According to r²SCAN with HSE06 band edges, Ni_Cd in rhombohedral Cd1 Hg1 O2 [R-3m, no. 166] (at the chemical potentials of the host's decomposition phases) has a formation energy (E_F = E_g/2) of 0.47 eV. At the revTPSS level, orthorhombic F3 Sb1 [Ama2, no. 40] shows an E_f of -2.28 eV atom⁻¹. Experimentally, it has a formation enthalpy of -916.1 kJ/mol, or -2.374 eV/atom. At the GW (G0W0 from r²SCAN) level, Ba2Cu3VS6 [C2/c] shows a calculated direct band gap of 1.52 eV, a calculated SOC-corrected band gap of 1.42 eV and a calculated direct band gap with SOC of 1.52 eV. According to r²SCAN+SOC, cubic Co1 Fe1 Sn1 Zr1 [F-43m, no. 216] has a Fe orbital moment for magnetization along the c axis of 0.041 μB and an iron orbital moment m_orb for S ∥ a of 0.046 μB.